{"formula": "Fe-doped polar orthorhombic ZrO2 (Pca2₁) with Fe on 6.25% of cation sites and charge-compensating vacancies on 1.56% of O sites", "case": "fully relaxed, single Zr30Fe2O63 SQS", "xc": "r2SCAN+rVV10", "cell volume per cation [Å^3]": 33.72, "average polar distortion amplitude per anion, measured from the fluorite positions [Å]": 0.261, "spin-only net moment per cell, calculation started from ferromagnetic alignment [μB]": 10}
{"formula": "antipolar Pbca phase of ZrO2 with Cr substituted on 12.5% of the cation sites and 3.12% of the O sites vacant for charge compensation", "case": "fully relaxed, single Zr28Cr4O62 SQS", "xc": "r2SCAN+rVV10", "cell volume per cation [Å^3]": 33.03, "spin-only net moment per cell, calculation started from ferromagnetic alignment [μB]": 12}
{"formula": "rock salt Al0.67Sc0.33N with B on 16.7% of the cation sites", "case": "stress-free, one quasi-random Al24Sc16B8N48 cell", "xc": "r2SCAN+rVV10", "cell volume per cation [Å^3]": 19.17}
{"formula": "Sc-substituted wurtzite AlN (25% cation-site substitution)", "case": "(0001)-oriented film at +2% biaxial strain, single Al36Sc12N48 special quasirandom structure", "xc": "r2SCAN+rVV10", "cell volume per cation [Å^3]": 22.82, "c/a ratio": 1.487, "average internal parameter u": 0.4015, "mean of the two in-plane normal stresses (positive in tension) [GPa]": 6.3}
{"formula": "tetragonal (P42/nmc) Hf0.5Zr0.5O2 with uncompensated vacancies on 1.56% of the O sites", "case": "clamped to the polar phase's (001) plane at 0% biaxial strain, in its own lowest orientation, one quasi-random Hf16Zr16O63 cell", "xc": "r2SCAN+rVV10", "cell volume per cation [Å^3]": 33.46, "mean of the two in-plane normal stresses (positive in tension) [GPa]": 1.1}
{"formula": "cubic zinc-blende GaN with 8.33% of the cations substituted by Er", "case": "fully relaxed, single Ga44Er4N48 SQS", "xc": "r2SCAN+rVV10", "cell volume per cation [Å^3]": 23.51}
{"formula": "Ca-substituted wurtzite ZnO (8.33% cation-site substitution)", "case": "(0001)-oriented film at 0% biaxial strain, single Zn44Ca4O48 special quasirandom structure", "xc": "r2SCAN+rVV10", "cell volume per cation [Å^3]": 24.13, "c/a ratio": 1.592, "average internal parameter u": 0.3834, "mean of the two in-plane normal stresses (positive in tension) [GPa]": 0.0}
{"formula": "Ge-substituted Zn0.67Mg0.33O in the rocksalt structure (cation-site occupancy: 2.08% Ge, 2.08% compensating vacancies)", "case": "fully relaxed, single Zn30Mg16GeO48 SQS", "xc": "r2SCAN+rVV10", "cell volume per cation [Å^3]": 18.95}